DFT (r2SCAN) predicts that YAl2 [I41/amd] has an E_form of -0.46 eV atom⁻¹. In experiments on YAl2 (Fd-3m), the formation enthalpy is -151 kJ/mol (298 K).